Calculated properties

DFT (PBE) gives LaNi₂ intermetallic (#191) a magnetic moment of 0.00 μ_B/atom.

r2SCAN meta-GGA gives the cadmium rhodium selenide CdRh₂Se₄ (#227) a magnetic moment of 0.00 μ_B/atom.

r2SCAN meta-GGA predicts that the zinc tungsten nitride ZnW₃N₅ (#8) has a magnetic moment of 0.00 μ_B/atom.

DFT (PBE) predicts that Li₅Ti₄Ni₅Al₆ intermetallic (#119) has a magnetic moment of 0.00 μ_B/atom.

r2SCAN meta-GGA gives the niobium technetium oxide NbTcO₄ (#109) a magnetic moment of 0.00 μ_B/atom.

DFT (PBEsol) predicts that MgNi2Sn (Fm-3m) has a magnetic moment of 0.00 μ_B/atom.

r2SCAN meta-GGA gives the tantalum beryllium boride TaBeB₂ (#63) a magnetic moment of 0.00 μ_B/atom.

r²SCAN+rVV10 gives the lithium chromium vanadium selenide LiCrVSe₃ (#148) a magnetic moment of 0.00 μ_B/atom.

r2SCAN meta-GGA gives FeRh₃PdAl₃ intermetallic (#166) a magnetic moment of 0.00 μ_B/atom.

r2SCAN meta-GGA gives FeCoPt intermetallic (#44) a magnetic moment of 1.80 μ_B/atom.

r2SCAN meta-GGA gives CuNiO(SO₄) (#15) a magnetic moment of 0.00 μ_B/atom.

r2SCAN meta-GGA gives TbCuO2 (P63/mmc) (remark: 4f moments left out) a magnetic moment of 0.00 μ_B/atom.

r2SCAN meta-GGA predicts that Ag₄SiO₄ (#86) has a magnetic moment of 0.00 μ_B/atom.

DFT (PBE) predicts that YbAuZn intermetallic (#194) has a magnetic moment of 0.00 μ_B/atom.

r2SCAN meta-GGA gives Co7Ga (Fm-3m) a magnetic moment of 1.49 μ_B/atom.

DFT (PBE) predicts that Ce2OsIr3Si4 (P-4m2) has a magnetic moment of 0.11 μ_B/atom.

DFT (PBE) gives SmAsS (#62) (remark: 4f moments left out) a magnetic moment of 0.00 μ_B/atom.

r2SCAN meta-GGA predicts that Sr₅Ni₂O₄Cl₆ (#139) has a magnetic moment of 0.00 μ_B/atom.

r²SCAN+rVV10 predicts that Sr2Ca4N3 (C2/m) has a magnetic moment of 0.00 μ_B/atom.

r2SCAN meta-GGA predicts that the cobalt rhodium sulfide Co₂RhS₄ (#74) has a magnetic moment of 0.00 μ_B/atom.

r²SCAN+U predicts that the lithium iron fluoride Li₂FeF₅ (#15) has a magnetic moment of 0.00 μ_B/atom.

r²SCAN+rVV10 gives the cesium lithium bromide CsLi₂Br₃ (#71) a magnetic moment of 0.00 μ_B/atom.

r2SCAN meta-GGA gives Ba₂B₅O₉Cl (#9) a magnetic moment of 0.00 μ_B/atom.

r2SCAN meta-GGA predicts that the vanadium tungsten nitride VWN₂ (#160) has a magnetic moment of 0.00 μ_B/atom.